Calculated properties

crystal  space group  system  functional  remark  result  measured
Al7Ni3Pt2Rh2  P4/mmm  -  r²SCAN  -  density 8.810 g/cm³; mean distance to the nearest neighbour 2.544 Å; lattice constant a 2.914 Å; lattice constant c 21.34 Å; mean distance from the Rh site to its 14 nearest neighbours 2.758 Å  -
VTe3  Cmcm  at 1 GPa  LDA  -  density of states within about 0.2 eV of the Fermi level 0.516 states/eV per atom  -
Li4HF3  Pm-3m  -  WC  -  formation energy -2.49 eV per atom  -
cubic Al3Ti  -  -2% uniaxial strain along [110]  PET-MAD-S 1.6 (machine-learned potential)  without LO-TO splitting  highest zone-center phonon frequency 380 cm⁻¹  -
BiBa2KO5  Immm  -1% biaxial strain in the (010) plane  r²SCAN  -  theoretical band gap 2.10 eV  -
SnCd2S3  Immm  -  SevenNet-l3i5 (machine-learned potential)  -  shear modulus (Hill average) 24.47 GPa; Young's modulus (Hill average) 65.22 GPa; Poisson's ratio (Hill average) 0.333; longitudinal speed of sound in a polycrystal 4.205 km/s; transverse speed of sound in a polycrystal 2.106 km/s; elastic Debye temperature 250.8 K  -
Pt3Fe  I4/mmm  -1.5% biaxial strain in the (001) plane  LDA  -  density of states within about 0.2 eV of the Fermi level 1.184 states/eV per atom; mean Fermi velocity 2.910 10⁵ m/s; spin polarisation near the Fermi level -13.75 %; largest spin moment on one atom 2.959 μB; magnetocrystalline anisotropy (positive for an easy axis) -0.200 meV/atom; magnetocrystalline anisotropy per volume (positive for an easy axis) -2.323 MJ/m³  Pt3Fe (chemically disordered, Fm-3m): magnetic anisotropy constant = 0.006 MJ/m³ (film, uniaxial Ku, disordered by ion irradiation); unstrained Pt3Fe (Cu3Au type, Pm-3m): ordered moment = 3.3 μB (for Fe, 0 K, saturation moment)
MoSnSe4  Cm  at 2 GPa  r2SCAN+rVV10  -  reflectance at 589 nm 44.52 %; refractive index at 589 nm 2.813; extinction coefficient at 589 nm 2.396; refractive index at 193 nm 1.382; extinction coefficient at 193 nm 2.562  -
Ag3Cu  Pm-3m  -  SCAN  -  theoretical band gap 0.00 eV  -
PbSnPd4YMg  C2/m  at 10 GPa  r²SCAN  -  longest distance from Pd to its first shell of neighbours 3.447 Å; change in volume -7.226 %  -
Pt5Fe  P4/mmm  spins parallel  AM05  -  net magnetic moment 0.54 μB per atom  -
C8H12O4  P-1  at 4 GPa  LDA  -  theoretical smallest direct gap 3.016 eV  -
Cu4AgRu3  Cm  -  r²SCAN  -  volume 13.2 Å³ per atom  -
Ca3STe2  P-3m1  -  AM05  -  volume 28.3 Å³ per atom  -
WTa2S4Te2  P3m1  -  r2SCAN+D3(BJ)  -  density of states within about 0.2 eV of the Fermi level 0.718 states/eV per atom  -
Pb2Cd2SnSe5  P-1  P-1 order with 60% unlike pairs  GGA-PBEsol  -  density 7.497 g/cm³; mean distance to the nearest neighbour 2.869 Å; lattice constant a 7.211 Å; lattice constant b 8.309 Å; lattice constant c 9.332 Å  -
C5H4N2S2  P2_1/m  -  MACE-MPA-0+D3(BJ) (machine-learned potential)  -  formation energy -0.04 eV per atom  -
FeAuIBr3  P1  -  SevenNet-l3i5+D3(BJ) (machine-learned potential)  doubtful: it relaxed to a cell whose proportions differ from the given one's by over 8%  shear modulus (Hill average) 5.00 GPa; Young's modulus (Hill average) 13.06 GPa; highest zone-centre vibration of the computed cell 288.9 cm⁻¹; Poisson's ratio (Hill average) 0.306; longitudinal speed of sound in a polycrystal 1.754 km/s; transverse speed of sound in a polycrystal 0.928 km/s  -
WMnPb2O6  Fm-3m  -  PBEsol+SOC  -  density of states within about 0.2 eV of the Fermi level 0.214 states/eV per atom; largest spin moment on one atom 4.268 μB; largest orbital moment on one atom, in size 0.019 μB  -
C4H5N3O2  P1  at 6 GPa  rVV10  -  mean electron effective mass 2.08 electron masses  -
Sn3In2Ag3  R-3m  -  HSE  doubtful: it relaxed to a cell whose proportions differ from the given one's by over 8%  density of states within about 0.2 eV of the Fermi level 0.308 states/eV per atom  -
Ru5Ge  Cmmm  -  r²SCAN  -  volume 13.8 Å³ per atom  -
Y3La5Sb8  R-3m  +2.25% biaxial strain in the (0001) plane  GGA-PBEsol  -  energy relative to the unstrained cell 7.744 meV/atom; mean in-plane stress, positive in tension 1.790 GPa  -
Pb3MgSr2  Cm  -  HSE  -  volume 32.7 Å³ per atom  -